First-principles data

Al substituting for Si (next to 5 Si and 5 W) in W3MoSi8 in Pmmm (1 in 16) was studied in r2SCAN (remark: doubtful: it includes the strain energy of another functional's geometry), where its energy of substitution equals 0.08 eV.